Relaxed structures from a DFT study of In on Hf's site near the interface of amorphous HfO2 on amorphous In2O3

They can include metastable forms and reference structures, such as a clean host or a free molecule. Learned potentials proposed many of the starting structures, and made any amorphous part.

A periodic cell (Hf39In53O158, charge -1), relaxed in HSE06:
250
Lattice="11 0 0 0 11 0 0 0 26.2338" pbc="T T T"
O 10.904 9.526 0.064
Hf 5.574 5.564 0.346
O 9.533 7.195 0.319
Hf 7.737 8.155 0.253
O 5.819 9.496 0.321
O 10.995 4.564 0.433
O 3.87 6.501 0.543
O 1.071 0.883 0.608
In 1.794 5.698 0.607
In 9.848 0.255 0.658
O 7.759 0.882 0.766
O 2.729 3.706 1.018
O 2.757 9.739 1.137
In 5.751 0.391 1.416
In 0.778 2.923 1.438
In 4.253 8.35 1.389
O 3.805 1.323 1.629
O 6.525 7.171 1.649
O 8.67 9.363 1.717
O 9.927 1.984 1.933
In 10.739 8.354 1.931
In 7.97 2.879 2.047
O 5.58 4.664 2.122
O 1.506 7.25 2.095
In 2.132 0.195 2.477
O 6.136 2.072 2.646
In 4.219 3.124 2.709
O 1.027 4.77 2.917
O 8.305 4.73 3.024
O 0.237 10.186 3.11
O 1.376 1.982 3.317
O 5.667 10.252 3.259
In 6.592 5.939 3.442
O 4.21 7.626 3.369
In 7.49 9.238 3.368
In 10.183 5.346 3.634
In 2.374 6.488 3.801
O 10.062 7.446 3.757
In 10.307 1.468 3.953
O 8.274 2.034 4.115
O 3.503 4.564 4.184
O 7.21 7.594 4.478
O 2.696 10.596 4.518
In 6.36 0.999 4.568
O 4.364 2.069 4.648
In 1.597 3.642 4.676
O 10.456 3.447 4.79
In 4.237 9.098 4.86
O 7.916 10.472 4.962
In 0.825 9.624 5.073
O 2.253 8.069 5.309
O 6.432 5.047 5.412
In 8.326 3.596 5.54
O 1.284 5.611 5.584
In 8.984 7.524 5.641
O 10.719 0.482 5.707
O 9.25 5.498 5.691
In 4.811 3.771 5.815
In 3.225 0.919 6.123
O 5.121 10.753 6.141
O 6.698 2.432 6.208
O 1.831 2.563 6.436
O 10.379 8.899 6.468
O 4.669 7.971 6.617
In 9.016 10.552 6.676
In 10.773 4.941 7.034
In 2.622 6.735 6.997
In 6.033 6.369 7.144
O 4.191 5.253 7.223
O 7.626 7.87 7.187
O 4.23 2.388 7.448
O 9.647 3.108 7.436
In 0.349 1.577 7.544
O 1.911 10.909 7.562
In 6.012 1.37 7.822
In 5.767 9.351 7.863
O 1.58 5.003 8.145
O 7.426 10.78 8.054
O 10.095 6.425 8.348
O 10.152 0.083 8.402
In 2.962 3.59 8.556
O 7.286 5.143 8.601
O 1.674 7.666 8.562
In 0.366 9.24 8.591
O 4.722 10.95 8.928
In 8.286 7.149 9.087
O 5.945 7.647 9.07
O 1.528 2.133 9.361
In 8.71 3.468 9.356
In 2.684 0.306 9.547
O 6.63 2.376 9.55
In 0.714 6.017 9.743
O 9.569 8.85 9.704
O 10.476 4.294 9.977
In 8.653 10.783 10.021
O 4.046 4.154 10.182
In 6.032 4.457 10.152
O 1.401 9.937 10.375
O 9.306 1.78 10.626
O 6.685 9.982 10.747
In 5.637 0.787 10.765
In 0.384 2.857 11.123
In 5.64 7.97 11.105
O 3.674 1.046 11.248
O 7.918 7.28 11.164
O 3.537 7.404 11.232
O 7.805 4.22 11.308
O 0.43 7.135 11.444
O 1.658 4.765 11.524
O 5.717 5.883 11.674
In 9.67 8.249 11.828
In 1.957 8.577 11.833
In 3.647 5.403 11.958
O 8.97 10.249 12.099
O 6.707 1.176 12.448
In 8.284 2.551 12.438
In 7.64 5.846 12.709
O 1.127 1.724 12.762
In 3.176 2.123 12.937
O 10.216 3.661 12.863
In 0.228 5.493 12.985
O 4.437 3.689 13.103
O 5.745 8.682 13.077
In 7.081 10.245 13.173
O 0.174 9.001 13.285
O 9.475 6.74 13.391
O 3.073 9.075 13.502
In 10.167 10.745 13.729
O 9.27 1.565 14.025
O 3.93 6.087 14.135
O 7.189 3.37 14.197
O 1.5 4.077 14.278
O 3.72 0.941 14.535
O 6.664 5.917 14.526
Hf 0.167 2.644 14.554
O 8.778 9.323 14.646
Hf 4.46 8.076 14.661
In 2.219 10.448 14.737
Hf 5.402 4.242 14.81
O 0.776 6.462 14.792
O 6.904 0.284 15.123
O 0.514 0.562 15.128
Hf 10.423 7.931 15.173
Hf 2.434 5.494 15.541
Hf 7.946 2.137 15.645
O 6.184 8.383 15.62
O 9.679 3.531 15.694
O 1.121 8.932 15.72
O 3.599 3.831 15.91
O 3.801 9.742 16.065
Hf 4.911 0.594 16.203
O 9.123 6.398 16.194
O 5.896 2.55 16.27
O 3.305 7.22 16.304
Hf 7.098 6.793 16.416
Hf 8.028 9.953 16.508
O 9.164 0.692 16.584
O 0.952 2.468 16.56
O 5.695 5.305 16.705
O 9.822 8.929 16.919
Hf 9.372 4.688 17.291
Hf 2.287 8.626 17.34
Hf 0.078 0.856 17.445
O 1.825 5.037 17.408
O 3.543 1.112 17.519
O 8.021 3.18 17.499
O 6.269 10.76 17.497
Hf 2.6 3.079 17.654
O 7.448 8.343 17.71
Hf 6.246 3.959 18.03
O 0.788 7.418 18.08
O 1.003 10.204 18.065
O 7.647 5.594 18.255
O 4.438 3.332 18.587
O 10.643 4.46 18.766
O 8.579 10.263 18.833
O 1.466 1.684 18.928
Hf 10.245 8.692 18.932
O 10.04 1.613 19.044
O 3.176 9.019 19.166
Hf 6.609 9.692 19.152
Hf 1.282 5.818 19.328
In 2.951 0.182 19.474
O 5.834 7.904 19.537
O 2.164 3.872 19.65
O 3.213 6.22 19.66
O 9.087 7.311 19.868
O 5.04 10.743 19.981
Hf 0.26 2.949 20.141
O 6.146 4.495 20.082
Hf 7.183 6.449 20.203
O 10.518 10.009 20.447
Hf 8.992 0.568 20.472
Hf 4.119 3.703 20.545
Hf 4.026 7.699 20.541
O 0.503 7.55 20.566
O 7.253 1.831 20.654
O 3.718 1.756 20.908
O 7.269 10.277 21.086
O 0.318 4.967 21.157
O 8.46 5.181 21.283
O 9.649 2.47 21.37
O 1.959 10.761 21.366
O 5.495 6.631 21.547
Hf 5.667 0.814 21.561
Hf 9.928 6.597 21.82
Hf 0.898 9.137 21.827
Hf 7.479 3.53 21.865
O 1.131 2.511 22.024
O 3.222 4.724 22.018
O 7.838 7.606 22.018
O 2.811 8.088 22.101
O 5.432 2.916 22.182
O 9.326 0.166 22.463
O 10.033 8.542 22.694
Hf 2.541 1.113 22.849
O 4.322 10.976 22.793
Hf 8.076 9.585 22.924
Hf 1.347 4.499 23.002
O 0.717 6.527 23.137
Hf 10.29 1.807 23.311
O 6.516 4.815 23.254
Hf 6.481 6.836 23.374
O 8.26 2.798 23.534
O 6.832 0.331 23.586
Hf 4.475 4.425 23.64
O 6.184 8.865 23.661
O 0.877 0.634 23.884
O 3.072 2.851 23.867
O 9.306 6.281 23.929
O 1.163 9.054 23.903
O 10.8 3.688 24.008
O 4.578 6.462 24.019
Hf 2.635 7.33 24.06
O 2.51 5.25 24.508
Hf 5.059 10.335 24.579
Hf 10.48 7.885 24.727
O 8.603 9.031 24.844
O 3.196 0.478 24.919
O 3.524 8.955 24.968
O 9.422 1.167 25.069
Hf 7.49 1.776 25.118
In 9.443 4.721 25.316
O 6.905 6.602 25.425
O 5.013 3.938 25.547
O 5.532 1.165 25.626
O 1.249 7.307 25.62
Hf 1.786 10.188 25.566
In 3.605 2.294 25.907
O 7.904 3.593 26.207

A periodic cell (Hf39In53O158, net moment 1 μB), relaxed in HSE06:
250
Lattice="11 0 0 0 11 0 0 0 26.2338" pbc="T T T"
O 10.865 9.448 0.023
Hf 7.705 8.07 0.249
Hf 5.506 5.485 0.291
O 9.505 7.113 0.307
O 5.787 9.438 0.288
O 10.966 4.483 0.38
O 3.81 6.436 0.491
O 1.001 0.815 0.601
In 9.803 0.183 0.701
In 1.743 5.629 0.661
O 7.714 0.801 0.763
O 2.683 3.641 0.984
O 2.734 9.7 1.112
In 5.703 0.333 1.407
In 0.72 2.851 1.407
In 4.218 8.281 1.363
O 3.769 1.281 1.61
O 6.416 7.119 1.576
O 8.631 9.3 1.684
In 10.723 8.31 1.912
O 9.845 1.95 1.964
In 7.909 2.896 2.06
O 5.572 4.592 2.063
O 1.506 7.231 2.066
In 2.083 0.156 2.465
O 6.118 2.008 2.642
In 4.209 3.077 2.684
O 0.97 4.738 2.852
O 8.27 4.805 2.874
O 0.201 10.136 3.045
O 1.301 1.956 3.297
In 7.449 9.302 3.347
O 5.595 10.239 3.263
In 6.526 5.943 3.392
O 4.208 7.593 3.358
In 10.124 5.328 3.576
O 10.075 7.424 3.732
In 2.372 6.498 3.773
In 10.227 1.561 4.01
O 3.504 4.55 4.115
O 8.215 2.199 4.188
O 7.175 7.615 4.391
O 2.633 10.633 4.52
In 6.32 1.037 4.618
In 1.622 3.626 4.595
O 4.347 2.071 4.657
In 4.194 9.123 4.819
O 10.475 3.524 4.88
O 7.897 10.564 4.914
In 0.75 9.631 5.022
O 2.216 8.112 5.244
O 6.398 5.061 5.388
O 1.354 5.628 5.515
In 8.93 7.57 5.555
O 10.665 0.517 5.715
In 8.218 3.679 5.67
O 9.203 5.547 5.653
In 4.773 3.778 5.816
In 3.185 0.935 6.143
O 5.044 10.733 6.148
O 6.644 2.445 6.311
O 1.805 2.605 6.406
O 10.312 8.93 6.442
O 4.592 7.977 6.617
In 8.948 10.575 6.68
In 10.827 4.923 6.821
In 2.639 6.805 6.92
In 5.988 6.407 7.14
O 7.581 7.918 7.108
O 4.143 5.272 7.184
In 0.302 1.67 7.54
O 4.172 2.402 7.483
O 9.701 3.236 7.562
O 1.855 10.993 7.644
In 5.642 9.444 7.852
In 5.976 1.473 8.002
O 1.502 5.071 8.117
O 7.376 10.832 8.096
O 10.087 0.186 8.403
O 9.825 6.054 8.449
O 1.546 7.768 8.39
In 2.944 3.699 8.537
In 0.426 9.479 8.548
O 7.205 5.216 8.603
In 8.195 7.32 9.032
O 4.677 10.997 9.044
O 5.963 7.786 9.074
O 1.478 2.25 9.37
In 9.024 4.082 9.412
In 0.612 6.271 9.536
In 2.681 0.458 9.621
O 9.639 8.863 9.614
O 6.439 2.369 9.789
In 8.613 10.938 9.991
O 4.033 4.412 10.091
In 6.06 4.434 10.183
O 1.423 10.015 10.415
O 10.71 4.633 10.542
O 9.409 1.979 10.617
O 6.666 10.083 10.885
In 5.521 0.861 10.999
O 7.956 7.42 11.136
In 5.692 8.069 11.133
In 0.411 2.774 11.176
O 3.608 7.472 11.215
O 7.926 4.356 11.288
O 3.553 1.271 11.356
O 0.61 7.139 11.397
O 5.794 5.953 11.666
In 9.782 8.307 11.707
In 2.055 8.648 11.84
In 3.724 5.473 11.923
O 9.093 10.316 11.991
O 1.952 4.293 12.061
In 8.342 2.642 12.417
O 6.831 1.221 12.526
In 0.202 5.448 12.733
In 7.688 5.987 12.672
O 0.956 1.531 12.846
In 3.007 2.46 13.047
O 10.285 3.624 13.026
O 4.585 3.778 13.086
O 5.868 8.711 13.175
O 0.225 9.07 13.217
In 7.25 10.278 13.167
O 9.556 6.825 13.292
In 10.48 10.995 13.356
O 3.144 9.119 13.529
O 9.234 1.519 14.047
O 4.008 6.207 14.1
O 7.251 3.513 14.176
O 3.765 1.036 14.429
O 6.778 6.079 14.525
O 0.838 6.473 14.506
Hf 0.091 2.63 14.717
O 1.627 3.8 14.659
Hf 5.48 4.407 14.744
Hf 4.566 8.168 14.687
O 8.814 9.306 14.66
In 2.315 10.558 14.732
Hf 10.488 8.01 15.004
O 6.872 0.31 15.148
O 0.518 0.545 15.203
Hf 2.457 5.661 15.403
Hf 7.905 2.204 15.598
O 9.624 3.599 15.692
O 1.184 8.921 15.66
O 6.234 8.45 15.83
O 3.722 4.11 15.895
O 3.859 9.794 16.037
Hf 4.985 0.597 16.155
O 5.887 2.588 16.238
O 9.28 6.517 16.224
O 3.343 7.272 16.308
Hf 7.204 6.847 16.417
Hf 8.068 10.037 16.481
O 9.057 0.829 16.629
O 5.785 5.397 16.667
O 0.744 2.381 16.904
O 10.092 9.468 16.948
O 3.206 1.364 16.97
Hf 10.971 0.537 17.307
Hf 9.362 4.725 17.293
O 1.684 5.194 17.28
Hf 2.277 8.64 17.325
Hf 2.526 3.331 17.37
O 8.004 3.205 17.497
O 6.296 10.635 17.499
O 7.905 8.337 17.754
O 4.055 0.842 18.005
Hf 6.194 3.967 17.951
O 0.685 7.525 18.107
O 1.537 10.494 18.052
O 7.662 5.593 18.227
O 4.312 3.417 18.439
O 10.565 4.5 18.813
Hf 9.927 8.568 18.832
O 8.529 10.357 18.828
O 10.515 1.346 19.188
O 3.174 8.737 19.18
Hf 6.617 9.585 19.15
Hf 1.169 5.845 19.287
O 2.002 3.469 19.436
O 5.863 7.73 19.379
In 3.005 10.847 19.625
O 3.118 5.939 19.683
O 9.035 7.141 19.91
O 6.112 4.348 20.019
O 5.05 10.449 20.11
Hf 0.133 3 20.226
Hf 7.153 6.296 20.206
O 10.471 9.771 20.325
Hf 4.027 3.495 20.435
Hf 9.044 0.478 20.472
Hf 4.018 7.448 20.506
O 7.24 1.659 20.622
O 0.474 7.335 20.602
O 3.634 1.569 20.831
O 7.325 10.13 21.067
O 0.305 4.866 21.175
O 9.53 2.419 21.347
O 8.437 5.03 21.28
O 1.85 10.633 21.373
O 5.502 6.51 21.508
Hf 5.702 0.646 21.612
Hf 7.434 3.381 21.825
Hf 0.852 8.953 21.787
O 3.17 4.518 21.92
Hf 9.877 6.46 21.852
O 1.058 2.4 21.991
O 7.813 7.482 22.018
O 2.798 7.924 22.046
O 5.377 2.756 22.099
O 9.369 0.04 22.424
O 10.007 8.426 22.673
O 4.255 10.882 22.788
Hf 2.488 1.006 22.856
Hf 8.059 9.46 22.906
Hf 1.326 4.385 23.02
O 6.469 4.688 23.191
O 0.664 6.409 23.163
Hf 10.229 1.703 23.338
Hf 6.489 6.713 23.389
O 6.788 0.219 23.509
O 8.199 2.658 23.509
Hf 4.439 4.316 23.562
O 6.158 8.752 23.637
O 2.995 2.759 23.832
O 0.834 0.562 23.91
O 9.238 6.189 23.92
O 1.149 8.952 23.867
O 10.74 3.598 23.976
O 4.571 6.356 23.97
Hf 2.618 7.235 24.054
O 2.528 5.159 24.434
Hf 5.023 10.224 24.571
Hf 10.459 7.791 24.727
O 8.567 8.922 24.823
O 3.156 0.398 24.91
O 3.494 8.864 24.95
O 9.377 1.061 25.071
Hf 7.444 1.701 25.14
In 9.393 4.65 25.314
O 6.898 6.482 25.409
O 4.972 3.842 25.476
O 5.499 1.071 25.584
O 1.226 7.2 25.604
Hf 1.742 10.11 25.555
In 3.563 2.225 25.884
O 7.863 3.498 26.174

A periodic cell (Hf39In53O158, net moment 1 μB), relaxed in HSE06:
250
Lattice="11 0 0 0 11 0 0 0 26.2338" pbc="T T T"
O 10.887 9.505 0.065
O 9.516 7.164 0.309
Hf 7.721 8.135 0.257
O 5.805 9.469 0.321
O 10.984 4.546 0.445
Hf 5.577 5.534 0.352
O 3.867 6.468 0.531
O 1.06 0.861 0.607
In 1.784 5.678 0.621
In 9.829 0.235 0.653
O 7.746 0.866 0.761
O 2.723 3.686 1.01
O 2.74 9.725 1.135
In 5.744 0.363 1.418
In 0.775 2.897 1.43
In 4.223 8.324 1.368
O 3.802 1.302 1.625
O 6.537 7.131 1.646
O 8.666 9.342 1.712
O 9.924 1.96 1.927
In 10.738 8.34 1.932
In 7.969 2.852 2.049
O 5.583 4.631 2.123
O 1.51 7.243 2.093
In 2.131 0.177 2.48
O 6.136 2.043 2.648
In 4.22 3.096 2.709
O 1.041 4.759 2.912
O 8.307 4.692 3.048
O 0.234 10.172 3.116
O 1.379 1.964 3.312
O 4.211 7.598 3.347
O 5.671 10.225 3.262
In 6.595 5.915 3.438
In 7.495 9.21 3.37
In 10.191 5.322 3.625
O 10.063 7.421 3.747
In 2.381 6.463 3.795
In 10.315 1.434 3.946
O 8.285 1.997 4.108
O 3.51 4.537 4.181
O 7.214 7.567 4.481
O 2.705 10.57 4.513
In 6.372 0.97 4.562
O 4.367 2.038 4.644
In 1.607 3.616 4.671
O 10.467 3.422 4.781
In 4.248 9.072 4.835
O 7.933 10.441 4.958
In 0.838 9.595 5.07
O 2.263 8.041 5.305
O 6.437 5.022 5.401
In 8.332 3.579 5.508
O 1.297 5.584 5.58
In 8.997 7.502 5.633
O 10.741 0.461 5.708
O 9.26 5.476 5.688
In 4.823 3.741 5.804
In 3.241 0.889 6.115
O 5.139 10.727 6.13
O 6.711 2.416 6.194
O 1.849 2.545 6.445
O 10.398 8.868 6.468
O 4.685 7.942 6.583
In 9.044 10.526 6.664
In 10.788 4.908 7.017
In 2.635 6.706 6.989
In 6.042 6.345 7.113
O 4.201 5.222 7.214
O 7.636 7.848 7.185
O 4.251 2.349 7.437
O 9.672 3.074 7.429
In 0.366 1.547 7.542
O 1.931 10.87 7.56
In 6.036 1.34 7.803
In 5.791 9.33 7.816
O 7.455 10.759 8.033
O 1.586 4.979 8.144
O 10.127 6.411 8.323
O 10.187 0.043 8.403
In 2.958 3.548 8.509
O 7.302 5.124 8.575
O 1.723 7.635 8.585
In 0.399 9.201 8.596
O 4.759 10.918 8.917
O 5.914 7.628 9.035
In 8.318 7.109 9.059
In 8.727 3.444 9.33
O 1.55 2.09 9.365
In 2.714 0.253 9.531
O 6.656 2.352 9.533
In 0.717 5.999 9.736
O 9.597 8.811 9.701
O 10.475 4.286 9.975
In 8.694 10.765 9.993
O 4.06 4.099 10.138
In 6.048 4.425 10.112
O 1.444 9.887 10.401
O 9.333 1.766 10.614
In 5.681 0.77 10.746
O 6.758 9.991 10.734
In 5.716 7.937 11.047
In 0.403 2.844 11.101
O 7.917 7.234 11.128
O 3.711 0.939 11.243
O 7.812 4.208 11.284
O 1.645 4.732 11.503
O 0.449 7.112 11.461
O 3.611 7.399 11.489
O 5.708 5.831 11.65
In 9.668 8.22 11.807
In 3.635 5.289 11.892
In 1.968 8.57 11.911
O 9.034 10.248 12.081
In 8.311 2.557 12.406
O 6.726 1.195 12.458
In 7.607 5.804 12.72
O 1.132 1.718 12.766
O 10.22 3.646 12.85
In 3.199 1.998 12.911
In 0.204 5.487 12.975
O 5.89 8.662 12.996
O 4.448 3.569 13.063
In 7.155 10.271 13.153
O 0.174 8.973 13.294
O 9.423 6.728 13.374
O 3.136 9.031 13.619
In 10.233 10.771 13.688
O 9.264 1.578 14.026
O 3.843 5.86 14.075
O 7.218 3.561 14.197
O 1.453 4.117 14.29
Hf 4.598 7.773 14.32
O 6.398 6.136 14.435
O 3.8 0.844 14.51
Hf 0.169 2.655 14.553
O 8.755 9.386 14.651
Hf 5.301 4.26 14.77
O 0.695 6.467 14.808
In 2.253 10.407 14.833
O 6.926 0.332 15.122
O 0.542 0.567 15.114
Hf 10.368 7.955 15.173
Hf 2.367 5.551 15.539
Hf 7.963 2.237 15.603
O 9.686 3.583 15.699
O 5.866 8.417 15.656
O 1.06 8.941 15.753
O 3.548 3.849 15.915
Hf 5.037 0.617 16.143
O 8.986 6.446 16.14
O 3.26 7.35 16.121
O 5.875 2.569 16.207
Hf 6.969 6.886 16.409
Hf 8.092 10.067 16.545
O 9.185 0.797 16.593
O 0.965 2.465 16.553
O 3.494 10.193 16.579
O 5.644 5.319 16.664
O 9.788 8.939 16.924
Hf 9.316 4.766 17.278
O 1.816 5.09 17.416
Hf 2.241 8.62 17.368
Hf 0.084 0.862 17.47
O 7.982 3.242 17.468
O 6.317 10.84 17.512
O 3.688 1.198 17.595
Hf 2.539 3.169 17.648
O 7.379 8.427 17.625
Hf 6.2 3.991 18.007
O 0.722 7.406 18.086
O 0.9 10.167 18.122
O 7.568 5.649 18.231
O 4.41 3.262 18.56
O 10.611 4.477 18.735
O 8.58 10.28 18.819
O 1.498 1.675 18.907
Hf 10.234 8.718 18.947
O 10.053 1.611 19.061
Hf 6.591 9.703 19.146
O 3.088 9.012 19.227
Hf 1.23 5.843 19.36
In 2.923 0.148 19.537
O 5.808 7.909 19.498
O 2.136 3.891 19.643
O 3.169 6.251 19.635
O 9.029 7.339 19.847
O 6.087 4.494 20.047
O 5.02 10.717 19.988
Hf 0.243 2.957 20.146
Hf 7.147 6.456 20.206
Hf 8.981 0.57 20.489
Hf 4.102 3.667 20.543
Hf 4.004 7.701 20.547
O 10.481 10.008 20.487
O 0.455 7.543 20.574
O 7.236 1.821 20.655
O 3.696 1.731 20.914
O 0.28 4.959 21.15
O 7.266 10.264 21.074
O 8.43 5.172 21.254
O 9.631 2.474 21.372
O 1.917 10.758 21.395
O 5.482 6.644 21.535
Hf 5.66 0.795 21.578
Hf 9.883 6.597 21.829
Hf 0.874 9.123 21.848
Hf 7.466 3.52 21.866
O 1.115 2.51 22.017
O 3.207 4.704 21.995
O 7.824 7.594 22.023
O 2.783 8.074 22.106
O 5.415 2.902 22.167
O 9.296 0.174 22.478
O 10.009 8.537 22.706
O 4.295 10.958 22.791
Hf 2.521 1.108 22.868
Hf 8.06 9.579 22.93
Hf 1.324 4.497 22.999
O 0.69 6.519 23.13
O 6.49 4.813 23.228
Hf 10.271 1.807 23.322
Hf 6.463 6.831 23.381
O 8.239 2.798 23.535
O 6.802 0.332 23.564
Hf 4.453 4.422 23.633
O 6.167 8.862 23.652
O 0.854 0.637 23.898
O 3.06 2.844 23.865
O 9.281 6.267 23.922
O 1.144 9.045 23.915
O 10.784 3.69 24.01
O 4.557 6.459 23.998
Hf 2.618 7.322 24.067
O 2.501 5.239 24.488
Hf 5.04 10.322 24.579
Hf 10.463 7.871 24.733
O 8.582 9.021 24.847
O 3.181 0.469 24.918
O 3.508 8.943 24.976
O 9.401 1.168 25.072
Hf 7.47 1.778 25.124
In 9.431 4.727 25.334
O 6.885 6.588 25.418
O 5.014 3.92 25.53
O 5.521 1.142 25.626
O 1.229 7.275 25.619
Hf 1.767 10.186 25.575
In 3.606 2.282 25.906
O 7.888 3.589 26.212
